DFT results

We ran LDA on trigonal Mg5HgSe4Te2 [P3m1, #156] and found that its atomic volume is 28 Å3/atom.

When tetragonal CGe2Si5 [I-42m, #121] is calculated with MN15-L, the calculated Eg is 0.5 eV.

When tetragonal BaLaCa2Pt [P4/mmm, #123] is calculated with r2SCAN, the D(E) averaged from about 0.2 eV below to about 0.2 eV above EF is 0.755 states/eV per atom, the unscreened plasma energy averaged over polarisation directions is 2.507 eV, the bare in-plane plasma frequency ωp,ab is 2.328 eV, the intraband plasma frequency ωp (E ∥ c) is 2.831 eV, the ⟨ρλ⟩ (orientational average) is 28.78 10⁻¹⁶ Ω m² and the (ρλ)_ab is 32.67 10⁻¹⁶ Ω m².

We ran WC on tetragonal ScRh2NiB [P4/mmm, #123] (remark: without LO-TO splitting) and found that its top zone-centre optical mode is 644 cm-1.

We ran PBEsol on orthorhombic Ag2CdPbS2Se2 [Fmm2, #42] (strained +3.6% in shear between [100] and [010]) and found that its lowest zone-centre optic mode frequency (negative when imaginary) is 30.84 cm-1.

When monoclinic Mg2GaGe [C2, #5] is calculated with PBEsol, the atomic volume is 20 Å3/atom.

When orthorhombic TaNb2HfN4 [Pmm2, #25] (at the lattice parameters of TaNb2VN4) is calculated with r²SCAN+SOC, the calculated Eg is 0.0 eV.

When monoclinic Sr6Te2S3Se [C2, #5] is calculated with r2SCAN, the E_form is -2.3 eV per atom.

We ran PBEsol on tetragonal LaCoNiP2 [I-4m2, #119] and found that its lowest zone-centre optic mode frequency (negative when imaginary) is 122.7 cm-1.

We ran PBEsol on trigonal BaLaCu2Sb2 [P-3m1, #164] and found that its E_form is -0.8 eV per atom.

When tetragonal Nb3W2 [I4/mmm, #139] is calculated with r2SCAN, the lowest zone-centre optic mode frequency (negative when imaginary) is 84.37 cm-1.

When monoclinic In3AsS3 [Cm, #8] ([001] axis strained uniaxially by +3%) is calculated with r2SCAN, the strain energy per atom is 3.785 meV atom⁻¹ and the uniaxial stress (tension positive) is 1.447 GPa.

When tetragonal BaSr2Ga [P4/mmm, #123] is calculated with MACE-MPA-0 (machine-learned potential), the atomic volume is 43 Å3/atom.

We ran r²SCAN+D3(BJ) on monoclinic zirconium trisulfide (ZrS3) [P21/m, #11] ([100] axis strained uniaxially by -1%) and found that its strain energy per atom is 0.712 meV atom⁻¹ and its uniaxial stress (tension positive) is -1.103 GPa.

We ran PET-OMat-S (machine-learned potential) on fluorite calcium fluoride ([110] axis strained uniaxially by -0.75%) and found that its average κL at room temperature is 7.326 W m⁻¹ K⁻¹ and its mean phonon thermal conductivity κph at room temperature, excluding phonon-isotope scattering is 7.353 W m⁻¹ K⁻¹. As measured, unstrained CaF2 (fluorite, Fm-3m) has a thermal conductivity of 9.5 W/(m K) (298 K, natural).

We ran vdW-DF-cx on hexagonal NaAlBiH [P63mc, #186] and found that its lowest zone-centre optic mode frequency (negative when imaginary) is 34.19 cm-1.